DFT results

Q: What does r²SCAN give for ordered Na₂.₅Li₁.₅TiS₄ (C2/c, monoclinic)?
A: The elastic constant (C46) is 1.6 GPa.

Q: What does r²SCAN give for EuAg (Pnma)?
A: The elastic constant (C11) is 46.0 GPa, the elastic constant (C12) is 31.2 GPa, the elastic constant (C13) is 23.5 GPa, the elastic constant (C22) is 57.2 GPa, the elastic constant (C23) is 30.6 GPa and the elastic constant (C33) is 55.2 GPa.

Task: estimate the r²SCAN result for ZnPtNi₄ (Cmmm, orthorhombic).
Answer: elastic constant (C44) 115 GPa, elastic constant (C55) 117 GPa and elastic constant (C66) 110 GPa

Q: What does r²SCAN give for CuBiSr₂O₆ (C2/m, monoclinic)?
A: The elastic constant (C46) is 2.3 GPa.

Task: estimate the r²SCAN result for Rb3AuGe4 (Pmmn).
Answer: elastic constant (C44) 8.0 GPa, elastic constant (C55) 6.0 GPa and elastic constant (C66) 8.4 GPa

Q: What does r²SCAN give for Pd₂Ni₂TiZrHfAs₄ (Pm, monoclinic)?
A: The elastic constant (C11) is 199 GPa, the elastic constant (C12) is 108 GPa, the elastic constant (C13) is 92.0 GPa, the elastic constant (C22) is 214 GPa, the elastic constant (C23) is 106 GPa and the elastic constant (C33) is 256 GPa.

Task: estimate the r²SCAN result for Al₃Fe₄Ti₂ (P-3m1, trigonal).
Answer: elastic constant (C11) 326 GPa, elastic constant (C12) 92.3 GPa, elastic constant (C13) 57.4 GPa, elastic constant (C33) 364 GPa, elastic constant (C44) 87.6 GPa and elastic constant (C14) 32.0 GPa

Q: What does r²SCAN give for Ca4PtN (C2/c)?
A: The elastic constant (C46) is 2.7 GPa.

Q: What does r²SCAN give for GaRhGe (Ima2, orthorhombic)?
A: The elastic constant (C44) is 42.7 GPa, the elastic constant (C55) is 58.8 GPa and the elastic constant (C66) is 63.5 GPa.

Q: What does r²SCAN give for Al₅Ir₆Mg (Immm, orthorhombic)?
A: The elastic constant (C11) is 426 GPa, the elastic constant (C12) is 145 GPa, the elastic constant (C13) is 140 GPa, the elastic constant (C22) is 419 GPa, the elastic constant (C23) is 146 GPa and the elastic constant (C33) is 427 GPa.

Task: estimate the r²SCAN result for Ga₅AgY (P4/mmm, tetragonal).
Answer: elastic constant (C11) 124 GPa, elastic constant (C12) 26.9 GPa, elastic constant (C13) 60.5 GPa, elastic constant (C33) 110 GPa, elastic constant (C44) 25.0 GPa and elastic constant (C66) 23.4 GPa

Q: What does r²SCAN give for FeNi9Pt2 (P4/mmm)?
A: The elastic constant (C11) is 305 GPa, the elastic constant (C12) is 179 GPa, the elastic constant (C13) is 179 GPa, the elastic constant (C33) is 299 GPa, the elastic constant (C44) is 130 GPa and the elastic constant (C66) is 134 GPa.